{"compound": "CrFeZnO4 spinel", "space_group": "Imma", "method": "r2SCAN+U", "density-of-states mass of conduction electrons [m_0]": 2.7, "conduction-band effective DOS at 300 K [cm⁻³]": 1.1e+20, "E(next same-spin CB) − E(lowest CB) [eV]": 0.19, "E_CBM(opposite spin) − E_CBM [eV]": 1.47, "m_h* [m_0]": 2.1, "valence band DOS mass [m_0]": 1.3}